First-principles data

HSE06 hybrid DFT run on (0 0 1) CaMgF4 surface (No. 15), slab thickness = 7.8 Å finished: calculated direct band gap = 7.977 eV
DFT (PBEsol) run on RuCoCu (No. 164) (remark: without LO-TO splitting) finished: highest optical phonon frequency at Γ = 273 cm-1
vdW-DF-C09 run on La2Pd2Al3GaGe2 (No. 5) finished: near-Fermi-level density of states (DOS, window half-width ≈ 0.4 eV) = 0.272 states/eV per atom
vdW-DF-C09 run on (1 0 1) CaLaCo4P4 surface (No. 123), slab thickness = 7.1 Å finished: near-Fermi-level density of states (DOS, window half-width ≈ 0.2 eV) = 0.499 states/eV per atom, maximum local spin moment = 0.001 Bohr magnetons